Computed values

Task: estimate the PBE result for CuInF4 (Cmmm).
Answer: heat of formation -2.00 eV/atom

Q: What does PBEsol give for CdZnS2 (No. 186) (remark: doubtful: it includes the strain energy of another functional's geometry)?
A: The heat of formation is -0.69 eV/atom.

Q: What does PBEsol give for Hf3Zr2N5 (No. 71)?
A: The heat of formation is -1.97 eV/atom.

Q: What does SCAN give for MoSSe (No. 164) (remark: doubtful: it includes the strain energy of another functional's geometry)?
A: The heat of formation is -0.80 eV/atom.

Q: What does PBE+D3(BJ) give for VW3S8 (No. 44)?
A: The heat of formation is -0.95 eV/atom.

Q: What does PBE+D3 give for B6N5P (No. 8)?
A: The heat of formation is -0.88 eV/atom.

Q: What does PBEsol give for B2AsSb (R3m)?
A: The heat of formation is 0.24 eV/atom.

Task: estimate the PBE result for Sr2VNbO6 (No. 123).
Answer: heat of formation -2.81 eV/atom

Task: estimate the PBEsol result for Li2GaBO4 (No. 12).
Answer: heat of formation -1.87 eV/atom

Task: estimate the r2SCAN+SOC result for TaP (No. 189).
Answer: heat of formation -0.41 eV/atom

Q: What does PBE give for CaHBr (No. 194)?
A: The heat of formation is -1.31 eV/atom.

Task: estimate the PBE+U result for Ca2HfCrO6 (No. 6).
Answer: heat of formation -3.14 eV/atom

Task: estimate the PET-OMat-S (machine-learned potential) result for CuGaSi (P-43m).
Answer: heat of formation 0.10 eV/atom

Q: What does rev-vdW-DF2 give for Al3B5As8 (No. 25)?
A: The heat of formation is 0.43 eV/atom.

Task: estimate the LDA result for LaAg2 (No. 191).
Answer: heat of formation -0.27 eV/atom

Q: What does LAK give for Zr2TiSiO8 (No. 65) (remark: doubtful: it includes the strain energy of another functional's geometry)?
A: The heat of formation is -3.32 eV/atom.

Q: What does PBE give for TiWNb2Co8 (No. 156) (remark: doubtful: it includes the strain energy of another functional's geometry)?
A: The heat of formation is -0.13 eV/atom.

Q: What does r²SCAN give for Pb3Hg3STe5 (Pmmm)?
A: The heat of formation is -0.22 eV/atom.

Q: What does MS2 give for SnSi3C2Ge2 (No. 38) (remark: doubtful: it includes the strain energy of another functional's geometry)?
A: The heat of formation is 0.44 eV/atom.

Task: estimate the PBE+D3 result for Au4C3 (No. 166).
Answer: heat of formation 1.61 eV/atom

Q: What does MACE-MPA-0 (machine-learned potential) give for MnPtAs (No. 131)?
A: The heat of formation is -0.22 eV/atom.

Q: What does PET-MAD-S 1.6 (machine-learned potential) give for Y3Sc4N7 (No. 166) (R-3m atomic arrangement with 14% mixed pairs)?
A: The heat of formation is -2.07 eV/atom.

Q: What does SevenNet-0 (machine-learned potential) give for YSc2B2N5 (Immm)?
A: The heat of formation is -0.54 eV/atom.

Q: What does RPBE give for InB6Sb7 (No. 160)?
A: The heat of formation is 0.37 eV/atom.

Q: What does PBE give for Ge2Sb2Se5 (No. 8)?
A: The heat of formation is -0.22 eV/atom.

Task: estimate the PET-OMat-S (machine-learned potential) result for Ni4GeSi3 (No. 6).
Answer: heat of formation -0.42 eV/atom

Task: estimate the LDA result for α-GeSe (Pnma).
Answer: heat of formation -0.23 eV/atom
Experiment gives GeSe (Pnma) a formation enthalpy of -50.3 kJ/mol (298.15 K).

Task: estimate the SevenNet-l3i5 (machine-learned potential) result for Ta2Br (C2/m).
Answer: heat of formation 0.08 eV/atom

Task: estimate the PET-OMat-S (machine-learned potential) result for GaBSb2 (No. 187) (remark: doubtful: it includes the strain energy of another functional's geometry).
Answer: heat of formation 0.78 eV/atom

Q: What does PET-OMat-S+D3(BJ) (machine-learned potential) give for CsRbSr2I6 (No. 123)?
A: The heat of formation is -1.88 eV/atom.

Task: estimate the PBE result for CoZr3Ni2Si3 (No. 156).
Answer: heat of formation -0.46 eV/atom

Task: estimate the PBE result for MoNi3Ge2Si2 (Pm).
Answer: heat of formation -0.22 eV/atom